DFT results

Q: What does GGA-PBEsol give for the neutral As_Ga defect (site 5 of 5) in Ga5As4Sb (Cm) (relative to the pure elements, supercell of 30 atoms)?
A: The formation energy is 1.6 eV.

Q: What does optB88-vdW give for the neutral V_Te defect (next to 3 W) in WMoTe4 (P-6m2) (relative to the pure elements, supercell of 24 atoms) (remark: doubtful: it includes the strain energy of another functional's geometry)?
A: The formation energy is 3.0 eV.

Task: estimate the PBEsol+D3(BJ) result for the neutral C_i defect in smithsonite (ZnCO3) (R-3c) (relative to the pure elements, supercell of 40 atoms) (remark: doubtful: it includes the strain energy of another functional's geometry).
Answer: formation energy 4.9 eV

Task: estimate the GGA-PBEsol result for a neutral P-on-Sb antisite in Al4PAs2Sb (Pmm2) (32-atom cell, from the pure elements).
Answer: formation energy -0.9 eV

Task: estimate the r²SCAN result for the neutral V_Al defect (site 1 of 2) in InAlP2 (P3m1) (relative to the pure elements, supercell of 32 atoms) (remark: doubtful).
Answer: formation energy 5.1 eV

Q: What does SevenNet-0 (machine-learned potential) give for the neutral V_O defect in KReO4 (C2/c) (relative to the pure elements, supercell of 24 atoms)?
A: The formation energy is 4.3 eV.

Task: estimate the r²SCAN result for the neutral V_Mo defect in α-MoTe2 (24-atom cell, Te-rich growth conditions) (remark: doubtful: it includes the strain energy of another functional's geometry).
Answer: formation energy 2.5 eV

Q: What does r²SCAN give for a neutral N interstitial in Sc3AlN4 (I4/mmm) (32-atom cell, from the pure elements) (remark: doubtful: a missing or small moment may come from starting with too little spin, or none)?
A: The formation energy is 2.9 eV.

Q: What does GGA-PBE give for a neutral Se-on-S antisite in HfZrSSe3 (P3m1) (under +0.75% of biaxial strain in the (0001) plane, 24-atom cell, from the pure elements) (remark: doubtful: it includes the strain energy of another functional's geometry)?
A: The formation energy is 0.4 eV.

Task: estimate the DFT-LDA result for the neutral Ti_i defect in Hf3TiS8 (P2/m) (relative to the pure elements, supercell of 24 atoms) (remark: doubtful: it includes the strain energy of another functional's geometry).
Answer: formation energy -2.6 eV

Task: estimate the DFT-LDA result for the neutral Al_As defect (next to 1 Al and 3 B) in BAl3P2As2 (P3m1) (relative to the pure elements, supercell of 32 atoms).
Answer: formation energy 1.9 eV

Q: What does GGA-PBEsol give for a neutral N vacancy (site 3 of 6) in InAl2N3 (P3m1) (48-atom cell, from the pure elements)?
A: The formation energy is 1.4 eV.

Q: What does MACE-MPA-0+D3(BJ) (machine-learned potential) give for a neutral Ga-on-Al antisite (site 3 of 4) in GaAl2N3 (P3m1) (48-atom cell, from the pure elements)?
A: The formation energy is 1.9 eV.

Q: What does PET-OMAD-S (machine-learned potential) give for the neutral Ag_Ge defect in Li2Ag4SnGe (R-3m) (relative to the pure elements, supercell of 32 atoms)?
A: The formation energy is 0.2 eV.

Q: What does GGA-PBE give for a neutral Cu vacancy (site 2 of 2) in LiCu3 (I4/mmm) (32-atom cell, Cu-rich)?
A: The formation energy is 0.9 eV.

Task: estimate the SevenNet-l3i5 (machine-learned potential) result for the neutral Si_As defect in ZnSiAsSb (R3m) (relative to the pure elements, supercell of 28 atoms).
Answer: formation energy 1.4 eV

Q: What does r²SCAN give for a neutral N vacancy (next to 6 Hf) in Hf2TiCN2 (P3m1) (24-atom cell, from the pure elements)?
A: The formation energy is 3.9 eV.

Task: estimate the SevenNet-l3i5 (machine-learned potential) result for the neutral V_Ta defect in TaMoS4 (P-6m2) (relative to the pure elements, supercell of 24 atoms) (remark: doubtful: it includes the strain energy of another functional's geometry).
Answer: formation energy 4.9 eV

Task: estimate the GGA-PBE result for the neutral V_O defect (next to 1 Al and 1 Ta) in Ba2AlTaO6 (P4/mmm) (relative to the pure elements, supercell of 40 atoms).
Answer: formation energy 5.7 eV

Task: estimate the PW91 result for the neutral H_i defect in Sn3Si3Ge10 (Imm2) (relative to the pure elements, supercell of 32 atoms) (remark: doubtful: it includes the strain energy of another functional's geometry).
Answer: formation energy 1.1 eV

Task: estimate the r²SCAN result for the neutral V_Al defect (site 2 of 2) in In2GaAl2P5 (Cm) (relative to the pure elements, supercell of 30 atoms).
Answer: formation energy 5.3 eV

Task: estimate the MACE-MPA-0+D3(BJ) (machine-learned potential) result for the neutral V_O defect (site 3 of 3) in a sheet of HfZrO3Te (relative to the pure elements, supercell of 24 atoms).
Answer: formation energy 7.1 eV

Task: estimate the GGA-PBEsol result for the neutral V_O defect (site 2 of 6) in Mg2BiSb3O12 (Cmm2) (relative to the pure elements, supercell of 36 atoms).
Answer: formation energy 3.5 eV

Task: estimate the GGA-PBE result for the neutral V_Ti defect in Pb3ZrTi2O9 (Cmm2) (relative to the pure elements, supercell of 30 atoms) (remark: doubtful).
Answer: formation energy 12.1 eV